Compound & Symmetry & Method & Magnetic moment [μB/atom] \\
\hline
Au$_{4}$ZnIn$_{2}$Sn$_{3}$ & P3m1, no. 156 & r2SCAN & 0.00 \\